- initially bare Si0.5Ge0.5(100), with buckled dimers (p(2×2)), after adsorbing 13.1 H per nm², 1.23 nm² cell: r2SCAN+rVV10 (remark: a rebuilt layer, which a real surface needn't reach; from a provisional projection; one random arrangement of the alloy) mean ICOHP of the intact back bonds to Ge, Si before the modification (surface Ge bonded to 1 H of the added atoms) -4.79 eV, mean ICOHP of the intact back bonds to Ge, Si after the modification (surface Ge bonded to 1 H of the added atoms) -5.35 eV